Calculated properties

With r2SCAN, we obtain for CaPt (space group Pm-3m) a net magnetization of 0.00 μ_B/atom.

Calculations on Cl4In2Mg (space group I4/mmm, tetragonal) with r²SCAN+rVV10 yield a net magnetization of 0.00 μ_B/atom.